Calculated properties

PET-MAD-S 1.6 (machine-learned potential) predicts that tetragonal LaScVAsO$_8$ [I$\bar{4}$m2] has an isotropic shear modulus μ (Hill approximation) of 47.73 GPa, a modulus of elasticity (Hill average) of 126.9 GPa, a stiffness matrix element C11 of 213.8 GPa, a stiffness matrix element C12 of 47.57 GPa, a stiffness matrix element C13 of 82.72 GPa and a stiffness matrix element C33 of 290.5 GPa. PET-MAD-S 1.6 (machine-learned potential) predicts that cubic Ca$_3$ZnN [Pm$\bar{3}$m] has an isotropic shear modulus μ (Hill approximation) of 28.47 GPa, a modulus of elasticity (Hill average) of 70.87 GPa, a stiffness matrix element C11 of 90.65 GPa, a stiffness matrix element C12 of 24.04 GPa, a stiffness matrix element C44 of 25.64 GPa and a Poisson's ratio (Voigt–Reuss–Hill average) of 0.244. PET-OMAD-S (machine-learned potential) predicts that rhombohedral Pt$_3$B$_2$ [R$\bar{3}$c] has an isotropic shear modulus μ (Hill approximation) of 83.46 GPa, a modulus of elasticity (Hill average) of 225.9 GPa, a stiffness matrix element C11 of 365.1 GPa, a stiffness matrix element C12 of 216.2 GPa, a stiffness matrix element C13 of 218.5 GPa and a stiffness matrix element C33 of 289.7 GPa. SevenNet-0 (machine-learned potential) predicts that tetragonal Fe$_4$GaAl$_5$ [P4/mmm] (remark: doubtful: it relaxed to a cell whose proportions differ from the given one's by over 8%) has an isotropic shear modulus μ (Hill approximation) of 30.48 GPa, a modulus of elasticity (Hill average) of 84.91 GPa, a stiffness matrix element C11 of 216.8 GPa, a stiffness matrix element C12 of 117.8 GPa, a stiffness matrix element C13 of 105.1 GPa and a stiffness matrix element C33 of 140.2 GPa. PET-OMat-S (machine-learned potential) gives orthorhombic La$_4$PtNiPd$_2$ [Pmm2] an isotropic shear modulus μ (Hill approximation) of 14.01 GPa, a modulus of elasticity (Hill average) of 39.22 GPa, a largest normal-mode wavenumber at the simulation cell's Brillouin-zone center of 122.3 cm^-1, a mixing energy relative to La$_4$PtPd$_3$ and La$_4$PtNi$_3$ in the Pmm2 structure of 5.519 meV per atom, a Poisson's ratio (Voigt–Reuss–Hill average) of 0.400 and a speed of sound (longitudinal, polycrystalline) of 3.147 km/s. PET-OMAD-S (machine-learned potential) gives tetragonal Sc$_3$Ir$_2$Zn [P4/mmm] an isotropic shear modulus μ (Hill approximation) of 58.22 GPa, a modulus of elasticity (Hill average) of 151.0 GPa, a stiffness matrix element C11 of 171.9 GPa, a stiffness matrix element C12 of 112.6 GPa, a stiffness matrix element C13 of 93.66 GPa and a stiffness matrix element C33 of 172.8 GPa. MACE-MPA-0 (machine-learned potential) gives orthorhombic ZnAlNO [Pca2$_1$] an isotropic shear modulus μ (Hill approximation) of 74.14 GPa, a modulus of elasticity (Hill average) of 191.9 GPa, a Poisson's ratio (Voigt–Reuss–Hill average) of 0.294, a speed of sound (longitudinal, polycrystalline) of 7.536 km/s, a polycrystalline shear wave velocity of 4.071 km/s and a Debye temperature derived from elastic moduli of 601.9 K. PET-OMat-S (machine-learned potential) gives tetragonal MnCo$_4$Ni$_4$ [I4/mmm] an isotropic shear modulus μ (Hill approximation) of 87.51 GPa, a modulus of elasticity (Hill average) of 222.9 GPa, a stiffness matrix element C11 of 307.3 GPa, a stiffness matrix element C12 of 50.73 GPa, a stiffness matrix element C13 of 130.7 GPa and a stiffness matrix element C33 of 239.1 GPa.